NaInGeSe4 [I-4] was studied in HSE, where its calculated E_gap equals 2.7 eV.